Calculated properties

Calculations on Mg(EtCp)2 adsorbed on α-cristobalite SiO2(101) with 4.9 single silanols per nm² (0.61 intact molecules per nm²) with r²SCAN+rVV10 (remark: this method missed its lab check) yield an adsorption energy (negative if bound) of -0.93 eV.

Calculations on polar orthorhombic ZrO2 (space group 29) with cation-site Sr at 3.12% and compensating O vacancies on 1.56% of the O sublattice (film orientation (001), biaxial strain -1%, alloy model: one Zr31SrO63 SQS, domain state: single, tensor axes: 1 = long axis, 3 = P direction from the fluorite reference) with r2SCAN meta-GGA (remark: not checked against measurements) yield an elastic stiffness coefficient c11 (Voigt notation) of 379 GPa, an elastic stiffness coefficient c22 (Voigt notation) of 367 GPa, an elastic stiffness coefficient c33 (Voigt notation) of 377 GPa, an elastic stiffness coefficient c23 (Voigt notation) of 128 GPa, an elastic stiffness coefficient c13 (Voigt notation) of 116 GPa and an elastic stiffness coefficient c12 (Voigt notation) of 157 GPa.

With optB88-vdW on rev-vdW-DF2 geometries, we obtain for an ordered monolayer of the silanetriol C12H28O3Si (O-H* + R-Si(OH)3 → O-Si(OH)2R* + H2O, R = dodecyl) on 4H-SiC(0001), with one OH on each top Si atom (4.07 molecules per nm², 1 per cell) (remark: not checked against measurements; on the hexagonally stacked one of this polytype's two terraces; the silanes aren't cross-linked) a SAM formation energy per molecule vs the unfunctionalized surface and gas-phase precursor (negative if exothermic) of -1.85 eV.

With r2SCAN meta-GGA, we obtain for wurtzite GaN with Sc on 41.7% of the cation sites, with the dopants filling adjacent basal planes in turn (stress-free, Ga28Sc20N48 cell, single domain) (remark: not checked against measurements) an elastic stiffness coefficient c11 (Voigt notation) of 277 GPa, an elastic stiffness coefficient c12 (Voigt notation) of 120 GPa, an elastic stiffness coefficient c13 (Voigt notation) of 116 GPa, an elastic stiffness coefficient c33 (Voigt notation) of 264 GPa and an elastic stiffness coefficient c44 (Voigt notation) of 62 GPa.